Simulation summary

Crystal & Symmetry & Theory & Result \\
\hline
TlMnNpTe3 & P21/m & r2SCAN+rVV10 & net magnetic moment μ 0.00 μ_B/atom \\
SrCu3Ru4O12 & Im-3 & DFT-HSE06 & computed electronic band gap 0.41 eV \\